crystal  symmetry  system  method  result  experimental value
In₂ZnAg₉  P4/mmm, No. 123  neutral Agᵢ, cell size N_atoms = 24  DFT-HSE06  DOS near EF (about ±0.4 eV) 0.239 states/eV per atom  -
Mo₂WNb  F4̄3m, No. 216  Ti_W, on 1 of 8 sublattice sites  DFT-HSE06  DOS near EF (about ±0.4 eV) 0.463 states/eV per atom  -
MnB2  P6/mmm  -  HISS  DOS near EF (about ±0.4 eV) 0.050 states/eV per atom; max. atomic spin moment ms 3.463 μ_B  ordered moment = 2.6 μB (for Mn, 77 K)
InNi₃  Pm3̄m, No. 221  -  DFT-PBEsol  DOS near EF (about ±0.4 eV) 1.154 states/eV per atom; degree of spin polarisation around EF -26.77 %; max. atomic spin moment ms 0.237 μ_B  -
NiFeCaSi₂  I4̄m2, No. 119  neutral Si_Fe, cell size N_atoms = 45  DFT-PBEsol  DOS near EF (about ±0.4 eV) 0.570 states/eV per atom  -
AlCu₂AgSc₄  R3̄m, No. 166  -  r2SCAN-L  DOS near EF (about ±0.4 eV) 0.804 states/eV per atom  -
Ca2Pt6Pd2P  Cm  -  DFT-PBEsol  DOS near EF (about ±0.4 eV) 0.502 states/eV per atom  -
Sc2Cr2CSi2  C2/m  neutral Si-on-C antisite, 28-atom cell  DFT-PBEsol  DOS near EF (about ±0.4 eV) 0.450 states/eV per atom  -